Simulation summary

Task: estimate the r2SCAN-D4/SMD//B3LYP-D4 with no outer waters result for the aqueous conversion of [Pb(C3H3O4)(H2O)3]⁺ (roughly square pyramidal, singlet, ligand bound by 2 carboxyl O, protonated at carboxyl O) to [Pb(C3H3O4)(H2O)2]⁺ (seesaw, singlet, ligand bound by 2 carboxyl O, protonated at carboxyl O) (balanced by liquid water; ligand, in any protonation state: malonate) (remark: not checked against measurements).
Answer: ΔG⦵ at 25 °C 1.8 kJ/mol

Task: estimate the BEEF-vdW on rev-vdW-DF2 geometries result for an ordered monolayer of the aminosilane C22H49NSi (O-H* + R-SiMe2(NMe2) → O-SiMe2R* + HNMe2, R = octadecyl) on m-HfO2(-111) (hydroxylated, terminal OH 2.3/nm², bridging OH 2.3/nm²) (2.29 molecules/nm², 1 per cell) (remark: this kind of calculation missed its lab check; such changes were mostly too negative).
Answer: ΔWF upon coating (vacuum-level offset, band bending not included) -0.35 eV

Task: estimate the one-shot HSE06 on r2SCAN+rVV10 orbitals and geometries result for a slab model of the orthorhombic Pbcn Hf0.5Zr0.5O2 (110) surface (free-standing, 4 cation layers) (indexed using lattice parameters 5.0, 5.7 and 5.2 Å, alternating planes of hafnium and zirconium, uptake of 3 H2O per 39 Å² cell on each face) (remark: not checked against measurements; it may have no barrier to the lower form; some molecules are loosely bound and turn easily; sensitive to the arrangement of H; only metastable; the k-mesh can miss a band edge).
Answer: E_vac − E_CBM(bulk) at the surface with the higher vacuum level 1.79 eV and electron affinity E_vac − EC (bulk EC, lower of the two faces' vacuum levels) 1.23 eV

Q: What does transition-state theory on HSE06//r2SCAN+rVV10 with r2SCAN+rVV10's prefactor give for a lone Ag ad-atom directly on MgO(100), with no layer in between (remark: the same calculation in r2SCAN+rVV10 missed its lab check on barriers)?
A: The hop frequency per pathway in the easiest direction at 25 °C is 2.9e+09 s⁻¹, the hop frequency per pathway in the easiest direction at 100 °C is 8.4e+09 s⁻¹ and the hop frequency per pathway in the easiest direction at 250 °C is 2.9e+10 s⁻¹.

Q: What does RPBE at r2SCAN's lattice give for In_Zn-Cl_Se in zinc-blende ZnSe (charge 0, Cs symmetry, local vibrational mode: the only one) (remark: the structure may be metastable in r2SCAN)?
A: The vibrational wavenumber in the harmonic approximation using a cell with 64 sites and a single k point is 261 cm^-1.

Task: estimate the HSE06 result for V_C-Sc_Si in 4H-silicon carbide (4H polytype, charge 0, spin 1/2, on the hexagonal site of C and the quasi-cubic site of Si, about Cs symmetry, nucleus: C with 4 Si at 1.88 to 1.92 Å and 1 Sc at 2.91 Å, 1.88 Å from the atom with the most spin).
Answer: ¹³C hyperfine tensor eigenvalue with the smallest absolute value 30.5 MHz, middle principal component of the carbon-13 HFC tensor (ordered by magnitude) 31.1 MHz, largest-magnitude principal value of the ¹³C hyperfine tensor 50.4 MHz and core polarisation term of the ¹³C isotropic HFCC -6.11 MHz

Q: What does LAK on r2SCAN geometries give for an O atom (bonded to 1 In, 1 Ga and 1 Zn at 1.83 to 2.08 Å) in amorphous In-Ga-Zn oxide (In:Ga:Zn = 2:1:3) (defect-free, quenched sample 3) (remark: such values missed their lab check; a learned potential made the glass)?
A: The ¹⁷O quadrupolar coupling constant C_Q is 3.14 MHz.

Task: estimate the HSE06 on r2SCAN geometries result for a Ga atom (bonded to 4 O; 3.54 Å from the defect) at an O vacancy holding one H (charge +1; as H on metal; the missing O was bonded to 1 Ga and 3 Zn; nearest metals Zn at 1.8 Å, Zn at 1.9 Å, Zn at 2.8 Å, Ga at 3.0 Å and Zn at 3.2 Å) in amorphous Ga-Zn mixed oxide with a molar Ga-to-Zn ratio of 1:2 (remark: such values missed their lab check; a learned potential made the glass; includes a lasting rearrangement of the glass).
Answer: NQCC C_Q for Ga-71 9.5 MHz

Q: What does r2SCAN + transition-state theory with a kT/h prefactor give for a regular aluminum–oxygen bond near the interface of Al2O3 on GaN(0001) (1.1 Å into the amorphous Al2O3 from interface 2, the N face, (000-1), of GaN against Al2O3, total charge 0, reaction: among the atoms of Al-O + HF, a step that breaks Al-O and O-H and forms Al-O and O-H) (remark: one path at one site in one model; a more direct path may be much lower; more than one step, with one saddle converged; not checked against measurements)?
A: The log10(k_forward [s⁻¹]), ZPE included, at 125 °C is -16.2, the log10(k_forward [s⁻¹]), ZPE included, at 400 °C is -4.1, the log10(k_rev/s⁻¹) with zero-point energy correction at 125 °C is -11.4 and the log10(k_rev/s⁻¹) with zero-point energy correction at 400 °C is -1.3.

Q: What does r2SCAN give for a Zn atom (neighbours O at 1.90 and 1.92 Å; H at 1.60 Å; nearest metal Zn at 2.98 Å; 1.6 Å from the defect) at an O vacancy with one H 3.0 Å away (charge -1; as H on metal; the missing O was bonded to 1 In and 2 Zn; the metals nearest to the vacant site are In at 1.5 Å, Zn at 1.7 Å, Zn at 2.6 Å, Ga at 3.1 Å and Zn at 3.1 Å) in amorphous indium gallium zinc oxide with an atomic ratio of In:Ga:Zn = 1:1:4 (remark: not checked against measurements; a learned potential made the glass; metals trap two of the electrons, and in HSE06 such forms are almost never as stable as charge +1; without the cell's charged background, about 0.2 eV higher per unit of positive charge; with the core hole its sign may differ)?
A: The initial-state Zn 1s core-level shift (CLS) from the mean Zn binding energy in the defect-free film is 0.80 eV and the initial-state Zn 1s core-level binding energy shift relative to the same atom in the defect-free structure is 0.99 eV.

Task: estimate the r2SCAN result for boundary diffusion of interstitial O along the [001]-axis Σ5 (310) symmetric tilt grain boundary in CsCl-type RhAl (remark: not checked against measurements).
Answer: defect segregation energy with respect to bulk RhAl (negative = bound) -2.87 eV

Q: What does ωB97M-V/C-PCM//B3LYP-D4 give for OH⁻ attack on Si(SiH3)3–Cl (molecular model of silicon after a halogen etch) in water with rupture of the Si–Cl bond (with 6 extra explicit water molecules and 1 M etchant, via an associative route other than the lowest route identified) (remark: this method missed its lab check; rough, as a constrained structure stands in for a saddle)?
A: The largest free energy barrier at 25 °C measured from the reactants or any preceding minimum is 33.4 kJ/mol.

Q: What does PBEsol give for the band of the C-C stretch of CH2 bonded to C and Si (mixed with the C-C stretch of CH3 bonded to C; one mode per cell) at the reacting site after the step O-H* + Si(nPr)Cl3 → O-Si(nPr)Cl2* + HCl on a-SiO2 (4.1 OH/nm²) (supercell cross-section 1.5 nm²) (remark: one small patch, and a learned potential made the glass; the product may have lower forms)?
A: The average length of the stretching bonds is 1.531 Å.

Q: What does r2SCAN on HSE06 geometries give for the Ru_Sn defect in rutile stannic oxide (P42/mnm) (charge 0, spin 1, about D2h symmetry, nucleus: Ru with 6 O at 1.98 to 2.01 Å, part of the defect and with the most spin) (remark: not checked against measurements)?
A: The ¹⁰¹Ru NQCC (eQV_zz/h) is 180 MHz.

Task: estimate the HSE06 result for O vacancy with added S near the amorphous Al2O3/amorphous InGa3Zn2O8 interface (distance from interface 1 into the amorphous InGa3Zn2O8: 0.3 Å) (remark: one site in one model; one charge is only metastable; the glass itself may hold the carrier; the passivant doesn't stay bonded at the defect; includes a wider rearrangement of the stack; an unsure charge correction; its depth differs with its charge; this method missed its lab check).
Answer: (+6/+5) charge transition level above the VBM of amorphous InGa3Zn2O8 3.20 eV

Q: What does r2SCAN on r2SCAN+rVV10 geometries give for the reaction Si-O + HCl → Si-Cl + H-O of one molecule with one Si-O bond in a-Zn2SiO4 (local environment of one typical 1.65 Å bond: 4 O around the attacked Si, 1 Si and 2 Zn around the leaving O, whose remaining bonds make 117° and 134° with that bond) (remark: the same calculation in r2SCAN+rVV10 missed its lab check on reaction energies; a learned potential made the glass; other bonds change too; the search is unsure in glasses with a metal; the molecule splits at another bond first; the attacked bond doesn't fully break)?
A: The reaction energy relative to the gas-phase molecule and the pristine glass (negative = exothermic) is 2.62 eV.